DFT results

crystal, symmetry, case, measured, functional, remark, calculated widest band gap in the vicinity of the Fermi level [eV], calculated HOMO-LUMO gap [eV]
Cu2HgSiS4, Pmn21, "Sn substituting for Hg, 1 in 4", -, HSE06, -, 1.675, 1.675
AgAlTe₂, I4̄2d, -, band gap 2.35 eV (chalcopyrite), HSE06, -, 2.091, 2.091
Cu₂CdSiS₄, Pmn2₁, "Zn dopant on a Cu site, 1 in 8", "undoped Cu2CdSiS4 (wurtz-stannite, Pmn21): band gap 2.45 eV (300 K, indirect)", HSE06, -, 2.135, 0.000
galena (PbS), -, "Mg dopant on a Pb site, 12.5% Mg", undoped PbS (Fm-3m): band gap 0.4 eV (bulk), sX-LDA, -, 0.432, 0.432
Rb₂SeF₄Br₂, I4/mmm, "neutral Se monovacancy, 36-atom cell", -, HSE06, doubtful, 2.495, 2.495
MgCd₂HgSe₄, I4̄2m, -, -, LDA, -, 0.464, 0.464
CsFeF₄, Pbcm, "Co dopant on a Fe site, 25% Co", -, LDA+U, not the ground state, 0.898, 0.853
Mo₅S₆Se₄, Cm, "neutral S on the Mo site (next to 5 S and 1 Se), 30-atom cell", -, TASK, -, 0.400, 0.400